With TM, we obtain for K2GeCl6 (I4/m) a formation energy of -1.54 eV per atom.

Calculations on Zr5Sn3O16 (P1) with DFT (r2SCAN) yield a formation energy of -2.97 eV per atom.

Calculations on MgC2 (P42/mnm) with PET-OMAD-S (machine-learned potential) (remark: doubtful: it includes the strain energy of another functional's geometry) yield a formation energy of 0.48 eV per atom. Measurements on it find a formation enthalpy of 20 kcal/mol, or 0.289 eV/atom (298 K).

Calculations on Ag2HgSnS2TeSe (Cm) with r2SCAN+D3(BJ) yield a formation energy of -0.27 eV per atom.

With AM05, we obtain for RbLiHgF6 (P312) (remark: doubtful: it includes the strain energy of another functional's geometry) a formation energy of -1.77 eV per atom.

Calculations on In4Ga3Sb7 (R3m) with DFT (r2SCAN) yield a formation energy of -0.21 eV per atom.

With PET-OMAD-S (machine-learned potential), we obtain for SrLaPt2P2 (P-3m1) a formation energy of -1.28 eV per atom.

With r2SCAN+D4, we obtain for Na3GaP2O8 (C2/m) (remark: doubtful: it includes the strain energy of another functional's geometry) a formation energy of -2.47 eV per atom.

With DFT (r2SCAN), we obtain for In5GaN4As2 (P1) a formation energy of -0.09 eV per atom.

Calculations on BaSrPd2As2 (P-3m1) with hybrid DFT (HSE06) yield a formation energy of -1.10 eV per atom.

With DFT (r2SCAN), we obtain for Cu3AgBr4 (P-43m) a formation energy of -0.44 eV per atom.

Calculations on Rb2TeO4 (I4/mmm) with LAK (remark: doubtful: it includes the strain energy of another functional's geometry) yield a formation energy of -1.60 eV per atom.

With DFT (r2SCAN), we obtain for Al8Si (I4/mmm) a formation energy of 0.06 eV per atom.

Calculations on Ti3Mo3SnGe (R3) with r2SCAN+SOC yield a formation energy of -0.31 eV per atom.

With mBEEF, we obtain for Rb5KSOTe (P4mm) a formation energy of -1.09 eV per atom.

With DFT (r2SCAN), we obtain for Sr4Ta2O9 (P6_3/m) a formation energy of -3.27 eV per atom.

With DFT-PBEsol, we obtain for CuAu2AsTe4 (I-42m) a formation energy of 0.06 eV per atom.

Calculations on InAl4P3As2 (Imm2) with DFT (LDA) yield a formation energy of -0.50 eV per atom.

Calculations on NaAgNb6O16 (C2) with DFT (r2SCAN) yield a formation energy of -2.70 eV per atom.

Calculations on BaLi3 (Pmmm) with MS-PBEl yield a formation energy of 0.04 eV per atom.

Calculations on Ni5As (Cmmm) with DFT (r2SCAN) (remark: doubtful) yield a formation energy of -0.07 eV per atom.

Calculations on Zr2CN (P3m1) with DFT-PBEsol yield a formation energy of -1.46 eV per atom.

With hybrid DFT (HSE06), we obtain for CaMgAsH (P4/nmm) a formation energy of -0.85 eV per atom.

Calculations on KYLuF7 (Amm2) with WC (remark: doubtful: it includes the strain energy of another functional's geometry) yield a formation energy of -3.90 eV per atom.